Within r²SCAN+DMFT at 600 K with J = 1 eV and a fixed double counting, paramagnetic, Y6MnBi2 [P-62m] (j: 1.0, double counting: fixed, kelvin: 600) is found to have a DMFT bandgap E_g in the PM phase of 0.0 eV, a maximum single-axis long-lived local moment of the paramagnetic phase from DMFT of 2.49 μB and a highest DMFT-calculated instantaneous local moment along the quantization axis of 3.24 μB.